DFT results

1. monoclinic HfO2 (P21/c), Ba on Hf's site next to W on Hf's site, charge -2, spin 1, about C1 symmetry, nucleus: Hf with 7 O at 1.93 to 2.48 Å, 3.53 Å from the atom with the most spin: DD-PBE0 on HSE06 geometries (remark: hardly checked against measurements for such a metal; the isotropic part lacks core polarization) Hf-177 isotropic HFCC 6.02 MHz, ¹⁷⁷Hf dipolar HFC A_dip (A∥ = A_iso + 2A_dip) 0.46 MHz